Computed values

formula; case; method; remark; conduction band minimum below the vacuum level [eV]
CdMnCl4; sheet, -1% uniaxial strain in its plane, at right angles to a shortest lattice vector; PBE+U; -; 3.59
MoS2; sheet; revPBE; -; 4.20
Ga2Te2Se; sheet; HSE; -; 3.77
Hf2Ti2S4TeSe3; sheet, uniaxially strained by -0.75% along a shortest lattice vector; r²SCAN; doubtful; 5.41
Ge2PBr; sheet, both in-plane lattice constants changed by +1.2%; r²SCAN; -; 4.46
BiAsSe2Te; sheet; HSE03; doubtful; 4.89
Al2TeSe; sheet, on the lattice of Ga2TeSe; GGA-PBEsol; doubtful; 3.74
GaSe; sheet, both in-plane lattice constants changed by +0.75%; r²SCAN; -; 3.73